DFT results

MACE-MPA-0 (machine-learned potential) predicts that Zn2MgS3 [I-4m2, no. 119] ([001], [110] shear strain component = +2.25%) has a strain-induced change in total energy of 1.199 meV atom⁻¹ and a τ of 0.805 GPa.